Q: What does r2SCAN ΔSCF give for a Zn atom (neighbours O at 1.87, 1.93 and 1.96 Å; nearest metal Zn at 2.72 Å; 2.69 Å from the defect) at an O vacancy (charge +2; the missing O was bonded to 4 Zn; nearest metals Zn at 2.1 Å, Zn at 2.6 Å, Zn at 2.7 Å, Zn at 2.8 Å and Zn at 3.4 Å) in a-GaZnO (Ga:Zn = 1:5) (remark: not checked against measurements; a learned potential made the glass; without the cell's charged background, about 0.2 eV higher per unit of positive charge)?
A: The Zn 2p chemical shift in binding energy, referenced to the average of all Zn sites in the defect-free film is 0.88 eV.

Q: What does HSE06 ΔSCF on r2SCAN geometries give for the metal atom (of those within 4 Å) whose 1s level changes most at interstitial H (charge +1) in amorphous phase of In-Ga-Zn-O with 1:4:1 cation stoichiometry (remark: not checked against measurements; a learned potential made the glass; without the cell's charged background, about 0.2 eV higher per unit of positive charge; some sites include a lasting rearrangement of the glass)?
A: The minimum Zn 2p core-level binding-energy shift over 5 Zn sites (relative to the Zn mean in the defect-free film) is -0.27 eV and the Zn 2p BE shift vs. the defect-free film's Zn mean (highest of 5 sites occupied by Zn) is 0.99 eV.